Simulation summary

NbTi2, (001) slab, thickness ≈ 13 Å, Zr substituted for the outermost Ti by MGGAC → density of states N(E) averaged over approximately E_F ± 0.2 eV 1.497 states/eV per atom
SnTe5, (100) film, about 11 Å thick by SOGGA (remark: doubtful) → density of states N(E) averaged over approximately E_F ± 0.2 eV 0.485 states/eV per atom
Mn2BaGe2 (#139), (101) surface, film 3.8 angstroms in thickness by HSE06 → density of states N(E) averaged over approximately E_F ± 0.2 eV 0.170 states/eV per atom, spin polarization near the Fermi level 100 %, largest on-site spin moment 4.036 μB
Ti4Pd (I4/mmm), (101) surface, 9.1 Å film by MS-PBEl → density of states N(E) averaged over approximately E_F ± 0.2 eV 1.285 states/eV per atom
TaMo, (001) film, about 11 Å thick ({110} on the underlying cubic axes), with Nb for the outermost Ta by PBEsol → density of states N(E) averaged over approximately E_F ± 0.2 eV 0.761 states/eV per atom
Hf4CN (Cmmm) by LDA → density of states N(E) averaged over approximately E_F ± 0.2 eV 0.504 states/eV per atom
La2Rh2In (P4/mbm), (100) surface, 11.4 Å film by LDA → density of states N(E) averaged over approximately E_F ± 0.2 eV 0.619 states/eV per atom
FeCoSi, (010) film, about 7 Å thick, with Zr for the outermost Co by PBEsol → density of states N(E) averaged over approximately E_F ± 0.2 eV 0.941 states/eV per atom, spin polarization near the Fermi level -24.85 %, largest on-site spin moment 1.842 μB
Pd2Nb5 (#139), (100) surface, film 8.2 angstroms in thickness by MS-PBEl → density of states N(E) averaged over approximately E_F ± 0.2 eV 1.036 states/eV per atom
AlPd5Mg2 (#55), (100) surface, film 5.4 angstroms in thickness by HSE06 → density of states N(E) averaged over approximately E_F ± 0.2 eV 0.279 states/eV per atom
Au4HfSc (#12), (010) surface, film 8.8 angstroms in thickness by vdW-DF3-opt2 → density of states N(E) averaged over approximately E_F ± 0.2 eV 0.601 states/eV per atom
Sn3NiPd2La3 (#189), (10-10) surface, film 19.7 angstroms in thickness by r2SCAN+rVV10 → density of states N(E) averaged over approximately E_F ± 0.2 eV 0.402 states/eV per atom
Zn2Ag8Sc, (110) slab, slab thickness of about 8 Å, indexed in the ordered cell, Ag atoms nearest the surface replaced with Au by rev-vdW-DF2 → density of states N(E) averaged over approximately E_F ± 0.2 eV 0.413 states/eV per atom
Nb2TiC2 (#15), (110) surface, film 8.9 angstroms in thickness by r2SCAN → density of states N(E) averaged over approximately E_F ± 0.2 eV 0.487 states/eV per atom
Ag4In (R-3m), (10-11) surface, 7.7 Å film by HSEsol → density of states N(E) averaged over approximately E_F ± 0.2 eV 0.301 states/eV per atom
IrNbSr (#129) by HSE06 → density of states N(E) averaged over approximately E_F ± 0.2 eV 0.598 states/eV per atom